DFT results

- In1 O1 Sc1 in R-3m: MACE-MPA-0 (machine-learned potential) (remark: doubtful: the cell is unstable against strain in DFT) elastic constant C44 20.36 GPa, Poisson's ratio (Hill average) 0.341, longitudinal speed of sound in a polycrystal 4.463 km/s, transverse speed of sound in a polycrystal 2.191 km/s, elastic Debye temperature 276.7 K
- Mn4Ni5PdCu2 in I4mm: N12 density of states within about 0.4 eV of the Fermi level 0.646 states/eV per atom, spin polarisation near the Fermi level -19.74 %, largest spin moment on one atom 3.516 μB
- As1 Mn2 V1 (110) surface in Fm-3m, 4.0 Å thick: PBEsol+DMFT largest lasting moment of a d shell in the paramagnet 1.286 μB, largest instantaneous moment of a d shell 2.347 μB, mass enhancement of the quasiparticles 2.466
- Mo1 Te4 W1, nanosheet: LDA calculated widest gap near the Fermi level 1.019 eV, calculated gap between filled and empty levels 1.019 eV
- Ba2Ga3Al in Fmmm, La substituting for Ba (next to 4 Al and 8 Ga), 1 in 8: r²SCAN density of states within about 0.4 eV of the Fermi level 0.569 states/eV per atom
- V8Au in I4/mmm, (110) surface, 12.5 Å film: HISS density of states within about 0.2 eV of the Fermi level 0.710 states/eV per atom
- KMnCl3 in P4/mbm, (101) surface, 8.1 Å film: HSE06 (remark: not the ground state) mean distance to the nearest neighbour 2.508 Å, distance between the film's outermost nuclei 7.888 Å, shortest distance between two atoms 2.306 Å
- C4 Hf2 Nb1 V1 in C2/m: MACE-MPA-0 (machine-learned potential) lowest optical phonon at the zone centre (negative if imaginary) 125.6 cm⁻¹
- hP12-WB2 in P63/mmc, Au substituting for W, 6.25% Au: PBEsol density of states within about 0.4 eV of the Fermi level 0.269 states/eV per atom
- TiCu9In2 in R-3m, Pb substituting for In, 1 in 8: r²SCAN (remark: doubtful) substitution energy 0.8 eV
- Cl1 F1 Rb1 in I4/mmm, neutral F_i, 30-site supercell: r²SCAN largest shift of a host atom 0.116 Å
- Ag1 In1 Ni4 in F-43m, Fe_Ni, sublattice concentration 1/16: BEEF-vdW density of states within about 0.4 eV of the Fermi level 0.973 states/eV per atom, spin polarisation near the Fermi level -6.77 %, net spin moment of the cell 3.568 μB, largest spin moment on one atom 2.606 μB